Simulation summary

* o-hafnium oxide (Pca2_1, no. 29), (Mg_{Hf} + Mg_{Hf}) complex, charge -1, spin 1/2, about C1 symmetry, nucleus: Mg with 7 O at 1.95 to 2.35 Å, part of the defect, 2.06 Å from the atom with the most spin: HSE (remark: this charge is never the stable one; the electron may be partly the host's own) Voronoi spin population of the atom -0.002 electrons, p-orbital spin population in the atom's PAW sphere -0.001 electrons
* a single P adatom on Zn(0001): r²SCAN+rVV10 (remark: not checked against measurements) atomic adsorption energy with respect to the isolated atom (negative means binding) -3.254 eV
* amorphous HfSiO4 network, reaction Hf-O + H2S → Hf-SH + H-O of one molecule with one Hf-O bond, at one 1.97 Å bond picked for a low product, with the attacked Hf bonded to 6 O, and the leaving O to 2 Hf at an angle of 107° to the bond, at the transition state: r²SCAN+rVV10 (remark: a learned potential made the glass; other bonds change too; the attacked bond doesn't fully break) imaginary vibrational frequency with the remaining glass atoms frozen 988 cm⁻¹, Hf(attacked)–O(leaving) distance 2.04 angstrom, Hf···S separation of the attacked centre and the guest molecule's S 3.43 angstrom, S(molecule)–H(transferred) distance 1.63 angstrom, interatomic distance between the departing O and the migrating H 1.28 angstrom
* fluorinated bixbyite-type Y2O3(111) with 3.1 F atoms/nm² in bridge sites, O atom (in CHO2; bonded to C, and to 2 Y of the surface) of reacted HCOOH (split into CHO2 (on Y) and H (on O)), coverage 0.52 per nm²: HSE06 ΔSCF on r²SCAN+rVV10 geometries (remark: not checked against measurements; other products may be lower) O 1s binding energy minus that of O bonded to C in gaseous HCOOH -2.01 eV
* a Ge dangling bond (backed by two Si and one Ge) near the interface of SiO2 on relaxed Si0.25Ge0.75(001), 0.9 Å into the Si0.25Ge0.75 from interface 1, total charge 0, reaction: Ge• + H2O → Ge-OH + H: r²SCAN (remark: one path at one site in one model; the released atom ends up bonded, not free; not checked against measurements) EIS − E(DB⁰) − E(H2O, gas) -0.20 eV, energy of the transition state with respect to the neutral dangling bond plus free H2O 0.79 eV
* amorphous In-Ga-Zn oxide (In:Ga:Zn = 3:1:1), O atom (neighbours Ga at 2.04 Å (which has 5 O), In at 2.14 Å (5 O), Zn at 2.18 Å (4 O), In at 2.29 Å (6 O); 2.96 Å from the defect) at an O vacancy (charge +2; the missing O was bonded to 4 In; nearest metals In at 2.2 Å, In at 2.6 Å, In at 2.7 Å, In at 3.1 Å and In at 3.6 Å), 1 eV broadening, energy scale calibrated to ZnO's measured peak: r²SCAN with a full core hole (remark: such values missed their lab check; a learned potential made the glass) E_onset (O K-edge, σ = 0.25 Mb) 531.57 eV, O K-edge XAS centroid (528–548 eV) 538.02 eV, energy of the 1st of 3 peaks in the oxygen K-edge X-ray absorption spectrum 533.8 eV, O K-edge NEXAFS peak energy (2nd peak out of 3) 537.0 eV, O K-edge absorption peak energy (3rd of 3 peaks) 543.6 eV
* otherwise unpassivated InAs(110) surface, reaction Cl* + H* → HCl(g) (recombinative desorption) at two top atoms that face each other across a trough (In-Cl and As-H), 1.57 nm² cell: RPBE//r²SCAN+rVV10 (remark: r2SCAN+rVV10 missed its lab check on barriers) activation energy 0.43 eV, activation energy of the reverse reaction starting from the adsorbed products 0.02 eV, overall kinetic barrier for reaction and desorption (largest cumulative climb between any state and a later one) 0.51 eV
* reaction Mo(C6H6)2* → Mo(cyclo[CCHCHCHCHCH])(C6H6)* + H* on Mo(321) precovered with 10.8 O per nm², 1.67 nm² cell: harmonic transition-state theory on RPBE//rev-vdW-DF2 (remark: includes a transfer of charge that depends on the cell, and is probably overstated; an adsorbed state may be short-lived; it may split as it lands; may be too fast, as any rise to the separated fragments isn't counted) log10 k_fwd (s⁻¹) at 200 °C 0.5, log10 k_fwd (s⁻¹) at 300 °C 2.6, log10 k_fwd (s⁻¹) at 400 °C 4.0
* gaseous CoCl(CO)3, name: tricarbonylchlorocobalt: CCSD(T)//ωB97X-D3(BJ) (remark: not checked against measurements; a large triples correction; a ground state's spin is unsure; spin-contaminated) adiabatic electron affinity (AEA) 2.13 eV
* polar Pca2_1 HfO2(001) slab between the (110) faces of two molybdenum electrodes shorted together, 8 cation planes thick, bcc Mo strained to fit the film, abrupt single-domain model, polarization counted from cubic fluorite, with 1/2 O added and 1/2 H added for each outermost cation at its top interface, polarized toward the top interface, planes counted from the interface that the polarization points away from: r²SCAN+rVV10 (remark: not checked against measurements) local cation–anion polar displacement normal to the interface at cation plane 2 0.27 angstrom, local cation–anion polar displacement normal to the interface at cation plane 3 0.28 angstrom, local cation–anion polar displacement normal to the interface at cation plane 4 0.28 angstrom, local cation–anion polar displacement normal to the interface at cation plane 5 0.28 angstrom, local cation–anion polar displacement normal to the interface at cation plane 6 0.28 angstrom, local cation–anion polar displacement normal to the interface at cation plane 7 0.29 angstrom
* F at the (11-23)[1-100] symmetric tilt grain boundary in hcp Ru, one solute atom per 0.83 nm²: r²SCAN (remark: not checked against measurements; the host has moments that may be an artifact) surface binding energy of the solute relative to a substitutional site in bulk Ru, negative for binding, at the most stable site on either fracture surface -5.63 eV
* B GB diffusion in fcc Ir (along the Σ7 (321)[-111] symmetric tilt GB): RPBE (remark: the same calculation in r2SCAN missed its lab check) energy difference between substitutional B and the most stable state of B there 0.93 eV, energy difference between interstitial B and the most stable state of B there 0.00 eV